{"compound": "Au₂VNb₃", "space_group": "Amm2", "method": "TPSS", "remark": "doubtful: it includes the strain energy of another functional's geometry", "ΔE_mix vs. Fmmm Nb₂Au and Fmmm V₂Au [meV atom⁻¹]": 18.97}